Calculated properties

* rhombohedral K₂AcNp₃O₁₂ [R3̄m]: DFT-r2SCAN calculated full band gap of the gapped spin channel 2.02 eV
* rhombohedral Ba₂Cu₂FeO₆ [R3̄m]: r²SCAN+U calculated full band gap of the gapped spin channel 2.36 eV
* cubic SrEuZrTiO₆ [F4̄3m]: DFT-r2SCAN calculated full band gap of the gapped spin channel 3.11 eV
* trigonal Ba₃YRh₂O₉ [P3̄m1]: DFT-r2SCAN calculated full band gap of the gapped spin channel 1.55 eV
* triclinic Cs₂RbPa₃S₈ [P1]: r²SCAN+rVV10 calculated full band gap of the gapped spin channel 2.45 eV
* rhombohedral Sr₇CaCoFe₇O₂₄ [R3m]: r²SCAN+U calculated full band gap of the gapped spin channel 1.03 eV
* monoclinic CsMn₅Se₈ [C2/m]: DFT-r2SCAN calculated full band gap of the gapped spin channel 1.28 eV
* EuNiB3O7 [Cmme]: r²SCAN+U calculated full band gap of the gapped spin channel 4.28 eV
* Y2FeO5 [Pnma]: r²SCAN+U calculated full band gap of the gapped spin channel 2.70 eV
* rhombohedral KSr₃(CO₃)₄ [R32]: DFT-r2SCAN calculated full band gap of the gapped spin channel 5.28 eV
* triclinic Na₂TlCu₂Cl₆ [P1̄]: r²SCAN+rVV10 calculated full band gap of the gapped spin channel 3.95 eV
* NpPu2As2N2 [C2/m]: DFT-r2SCAN calculated full band gap of the gapped spin channel 1.14 eV